First-principles data

Task: estimate the HISS result for interstitial Fe in monoclinic HfO2 (P21/c) (net spin 2 μB at charge 0 and 1 μB at charge -1) (remark: the host also self-traps holes; such values missed their lab check).
Answer: full width at half maximum of the emission band at 0 K for hole capture at charge -1 0.45 eV